HfSSe (Cm, monoclinic)
functional: HSE06+D3
computed VBM–CBM gap: 1.41 eV

ScPdAuZn (F-43m), (110) surface, 9.0 Å film
functional: GGA-PBEsol
computed VBM–CBM gap: 0.00 eV

Au₅Cu₄, (001) slab, ~7 Å thick, outermost Au replaced by Ag
functional: DFT-LDA
workfunction: 4.41 eV

BaMgH₄ (Cmcm, orthorhombic), Bi_Mg defect, substituted fraction x = 1/8
functional: GGA-PBEsol
energy of substitution: 3.61 eV

Cd₂SnSe₄ (I-4, tetragonal)
functional: HSE06 hybrid DFT
volume per atom: 29.3 A^3/atom

CuF3, sheet
functional: r2SCAN+D3(BJ)-ATM
electron affinity χ: 8.40 eV

Ti₂VTa₃Ge₃ (Amm2, orthorhombic)
functional: DFT-LDA
remark: doubtful: it includes the strain energy of another functional's geometry
heat of formation: -0.44 eV/atom

MgTi₂Ir₂, (101) slab, thickness ≈ 11 Å, indices referred to the ordered cell
functional: GGA-PBEsol
density of states within about 0.2 eV of the Fermi energy: 0.759 states/eV per atom

MgZr₃Co₂ (P4/mmm, tetragonal)
functional: PBEsol+DMFT
maximum dynamically screened moment of a d shell in the paramagnetic state: 0.462 μ_B
max. d-shell μ_inst: 1.490 μ_B
mass enhancement factor: 1.428

AlGa₂N₃ (Cmc2₁, orthorhombic)
functional: GGA-PBEsol
volume per atom: 11.1 A^3/atom

IrAsTe (P2₁/c, monoclinic), (0 0 1) surface, 12.4 Å thin film
functional: r2SCAN meta-GGA
surface energy σ: 0.97 J/m^2

ordered LiAl₀.₅Ga₀.₅Te₀.₅Se₁.₅ (P1, triclinic)
functional: PET-OMat-S (machine-learned potential)
modulus of rigidity (Hill average): 17.14 GPa
E_Hill: 43.90 GPa
frequency of the highest optical mode at Γ in the computed cell: 365.9 cm⁻¹
alloy formation enthalpy from the Pc parent compounds Li₂AlGaTe₄ and Li₂AlGaSe₄: 8.150 meV atom⁻¹
Poisson's ratio from the Hill-averaged bulk and shear moduli: 0.281
polycrystalline longitudinal sound velocity: 3.811 km/s